Computed values

Task: estimate the transition-state theory on optB88-vdW//r2SCAN+rVV10 result for the reaction C3H9Si* → CH3* + C2H6Si* at a full inhibitor layer of chlorotrimethylsilane (bound by SiMe3Cl → SiC3H9* + Cl*; 2.0 per nm²) on clean W(110) (supercell area of 1.48 nm²) (remark: r2SCAN+rVV10 missed its lab check on layers' densities and losses; faster ways of decomposing weren't searched; the product can fall back, so it assumes a further step that takes 1 s; the products may lie far above their lowest places; with estimated vibrations).
Answer: base-10 logarithm of the per-site net rate in s⁻¹ at 150 °C, assuming no competing reactions -5.7, base-10 logarithm of the per-site net rate in s⁻¹ at 250 °C, assuming no competing reactions -4.7, base-10 logarithm of the per-site net rate in s⁻¹ at 350 °C, assuming no competing reactions -4.0 and base-10 logarithm of the per-site net rate in s⁻¹ at 450 °C, assuming no competing reactions -3.5

Q: What does optB88-vdW//r2SCAN+rVV10 give for the reaction Mo(cht)(CO)3 → C10H7MoO3* + H* (by C-H scission, on the surface's metal atoms; Mo(cht)(CO)3 = tricarbonyl(cycloheptatriene)molybdenum) at a full inhibitor layer of 3-hexyne (bound by hexyne → C6H9* + ½ H2; 2.8 per nm²) on clean TiN(100) (supercell area of 1.78 nm²) (remark: not checked against measurements; a product has no bond to the surface, and might desorb)?
A: The adsorbed-product state energy with respect to the isolated reactants is 0.36 eV.

Task: estimate the transition-state theory on rev-vdW-DF2//r2SCAN+rVV10 result for H2 adsorbed on amorphous HfO2 with 6.7 OH per nm², carrying the product of O-H* + MoO2Br2 → O-MoO2Br* + HBr (1.19 nm² cell, gas at 10 Pa) (remark: not checked against measurements; one patch of a glass that a learned potential made).
Answer: common logarithm of the fraction of sites occupied by the intact molecule at equilibrium at 250 °C, disregarding reactions -7.7

Q: What does r2SCAN+rVV10 give for the reaction [C3H7O]* + HfCp(NMe2)3 → NMe2* + [C3H7O]Hf(C5H5)(NMe2)2 (HfCp(NMe2)3 = (cyclopentadienyl)tris(dimethylamido)hafnium) at a full inhibitor layer of isopropanol (bound by iPrOH → C3H7O* + ½ H2; 3.4 per nm²), less one molecule per cell, on clean Cu(111) (supercell area of 1.48 nm²)?
A: The d(Hf–O) of the reacting pair at the TS is 2.09 Å, the d(Hf–N) of the reacting pair at the TS is 3.14 Å and the d(N–Cu) of the reacting pair at the TS is 1.97 Å.

Task: estimate the HSE06-D3(BJ)//r2SCAN+rVV10 result for the reaction F* + Hf(MeCp)2Me(OMe) → Me* + Hf(MeCp)2F(OMe) (Hf(MeCp)2Me(OMe) = methoxo(methyl)bis(methylcyclopentadienyl)hafnium) on non-crystalline SiO2 with an areal fluorine density of 4.1 atoms nm⁻² (supercell area of 1.45 nm²) (remark: r2SCAN+rVV10 missed its lab check on barriers; a lower path may exist; one patch of a glass that a learned potential made; the adsorbed molecule has a nearly broken bond; the slab has a lower form).
Answer: activation barrier relative to the adsorbed state 1.21 eV

Task: estimate the transition-state theory on r2SCAN+rVV10 result for triisobutylaluminium adsorbed on a full inhibitor layer of (dimethylamino)trimethylsilane (bound by SiMe3(NMe2) → SiC5H14N* + ½ H2; 1.9 per nm²), less one molecule per cell, on clean Ru(0001) (supercell area 1.57 nm², p_gas = 10 Pa) (remark: not checked against measurements; with estimated vibrations).
Answer: common logarithm of the fraction of sites occupied by the intact molecule at equilibrium at 250 °C, disregarding reactions 0.0